Simulation summary

r²SCAN predicts that a N interstitial defect ($\mathrm{N_{i}}$) in hexagonal Zr$_{10}$Si$_{3}$Sb$_{3}$ (#189) has a binding energy of one added N atom of 4.02 eV, a volume that one added N atom takes up of -5.5 Å³ and a change of the cell's net moment with one N atom added of 0.00 μB.

r²SCAN+rVV10 gives a N interstitial defect ($\mathrm{N_{i}}$) in tetragonal VTe$_{4}$ (#124) a binding energy of one added N atom of -1.65 eV, a volume that one added N atom takes up of 1.9 Å³ and a change of the cell's net moment with one N atom added of 1.06 μB.